First-principles data

| Compound | Symmetry | Theory | Result |
|---|---|---|---|
| W₄PCl₁₁ | P1 | r²SCAN+U+rVV10 | effective mass of electrons at an angle of 9° to the crystallographic c axis 1.0 m0; electron effective mass along an axis tilted 9 degrees from [11̄0] 3.0 m0 |
| Tl₂AgF₈ | C2/m | r²SCAN | electron effective mass m* along a direction tilted 8° from the reciprocal axis a* 1.6 m0; electron effective mass along the b axis 2.8 m0; effective mass of electrons at an angle of 8° to the crystallographic c axis 3.2 m0 |
| PbSeO3 | P21/c | r²SCAN | electron effective mass along the b axis 0.97 m0; electron effective mass along an axis tilted 14 degrees from [101] 1.6 m0; electron effective mass along an axis tilted 16 degrees from [101̄] 6.8 m0 |
| C₁₈H₁₂Dy₂O₁₄ | P1̄ | r²SCAN+rVV10 | electron effective mass m* along a direction tilted 27° from the reciprocal axis a* 2.5 m0; electron effective mass along an axis tilted 13 degrees from [101] 3.5 m0; electron effective mass at 17° from the normal to the ac plane 7.5 m0 |